DFT results

- MgSiO3 perovskite(0 0 1) surface, terminated by 2 O, with O beneath, from the bulk band edges: HSE06 hybrid DFT valence band maximum below the vacuum level 8.33 eV
- ordered CuIn0.5Al0.5Se1.5S0.5(0 1 -1) surface (P1), Cu-terminated, with S beneath, from the bulk band edges: r2SCAN meta-GGA valence band maximum below the vacuum level 5.18 eV
- Bi3AsTe3(0 0 1) surface (P21/m), Te-terminated, with BiTe beneath, from the bulk band edges: HSE06 hybrid DFT valence band maximum below the vacuum level 4.91 eV
- Ba2UO2(PO4)2 (P-1), (111) surface, ending in 2 O over 4 O, from the bulk band edges: HSE06 hybrid DFT valence band maximum below the vacuum level 8.00 eV
- ZnP2N4 (R-3), (11-20) surface, ending in ZnP2 over 6 N, from the bulk band edges: HSE06 hybrid DFT valence band maximum below the vacuum level 7.13 eV
- ordered ZnSe0.5S0.5(0 0 1) surface (P-4m2), terminated by a half layer of Zn, with S beneath, from the bulk band edges: r2SCAN meta-GGA valence band maximum below the vacuum level 5.72 eV
- ScAsS3(1 0 3) surface (Pnma), S-terminated, with As, S, 2 S, S, ScS and ScAs beneath, from the bulk band edges: HSE06 hybrid DFT valence band maximum below the vacuum level 6.16 eV
- Sr2NF(1 0 0) surface (Fd-3m), Sr-terminated, with NF beneath, from the bulk band edges: r2SCAN meta-GGA valence band maximum below the vacuum level 2.63 eV
- clinopyroxene ZnSiO3(1 1 0) surface, terminated by O (out of SiO2), with SiO (out of SiO2) and O beneath, from the bulk band edges: HSE06 hybrid DFT valence band maximum below the vacuum level 9.93 eV
- Fe3Si2O8 (P21/c), (100) surface, ending in O over FeSiO2, from the bulk band edges: r2SCAN+U valence band maximum below the vacuum level 6.84 eV
- LiCaSb(0 0 1) surface (Pnma), Ca-terminated, with Sb beneath, from the bulk band edges: r2SCAN meta-GGA valence band maximum below the vacuum level 2.57 eV
- ordered BeSn0.5Si0.5P2(1 1 0) surface (I-4), P-terminated, with BeSi beneath, from the bulk band edges: HSE06 hybrid DFT valence band maximum below the vacuum level 5.93 eV
- Mg2V3O8(1 1 0) surface (C2/m), O-terminated, with O and MgV beneath, from the bulk band edges: HSE06 hybrid DFT valence band maximum below the vacuum level 6.97 eV
- Ba2InTaO6 (Fm-3m), (110) surface, ending in 2 O over Ba2InTaO2, from the bulk band edges: r2SCAN meta-GGA valence band maximum below the vacuum level 6.34 eV
- MnSe (P63mc), (11-20) surface, ending in MnSe over MnSe, from the bulk band edges: r2SCAN meta-GGA valence band maximum below the vacuum level 6.01 eV
- DySBr (Pmmn), (013) surface, ending in Br over Dy, Br, 2 S, Dy and Br, from the bulk band edges: r2SCAN+rVV10 (remark: 4f levels left out) valence band maximum below the vacuum level 6.94 eV